First-principles data

Hf-site Zn near the a-HfO$_{2}$/a-InGaZn$_{4}$O$_{7}$ interface, 1.1 Å into the amorphous HfO2 from interface 2, at a site bonded to 6 O; TASK (remark: one site in one model; shallow levels aren't counted); stable charge with the Fermi level at the VBM of amorphous InGaZn4O7: 0.00 e; stable charge with the Fermi level at the CBM of amorphous InGaZn4O7: -2 e